DFT results

Crystal & Symmetry & Method & Result \\
\hline
orthorhombic PtTiO$_{4}$ & Cmmm & r2SCAN+U, quasi-harmonic to first order & r2SCAN+U mean linear CTE at 300 K 4.8 10⁻⁶/K; mean linear thermal expansion coefficient from 300 to 1000 K calculated with r2SCAN+U 6.2 10⁻⁶/K; average Grüneisen parameter at 300 K (r2SCAN+U) 1.26; product of volumetric thermal expansion coefficient and isothermal bulk modulus at 300 K (r2SCAN+U) 3.51 MPa/K \\
Y2Mo2O7 & I41/a & r2SCAN+U, quasi-harmonic to first order & r2SCAN+U mean linear CTE at 300 K 9.6 10⁻⁶/K; mean linear thermal expansion coefficient from 300 to 1000 K calculated with r2SCAN+U 10.8 10⁻⁶/K; average Grüneisen parameter at 300 K (r2SCAN+U) 2.11; product of volumetric thermal expansion coefficient and isothermal bulk modulus at 300 K (r2SCAN+U) 5.50 MPa/K \\
rhombohedral Li$_{3}$CrF$_{6}$ & R3 & r2SCAN+U, quasi-harmonic to first order & r2SCAN+U mean linear CTE at 300 K 28.0 10⁻⁶/K; average Grüneisen parameter at 300 K (r2SCAN+U) 1.50; product of volumetric thermal expansion coefficient and isothermal bulk modulus at 300 K (r2SCAN+U) 5.10 MPa/K \\
tetragonal Lu$_{2}$Mo$_{2}$O$_{7}$ & I4$_{1}$/a & r2SCAN+U, quasi-harmonic to first order & r2SCAN+U mean linear CTE at 300 K 12.1 10⁻⁶/K; mean linear thermal expansion coefficient from 300 to 1000 K calculated with r2SCAN+U 13.2 10⁻⁶/K; average Grüneisen parameter at 300 K (r2SCAN+U) 2.67; product of volumetric thermal expansion coefficient and isothermal bulk modulus at 300 K (r2SCAN+U) 7.16 MPa/K \\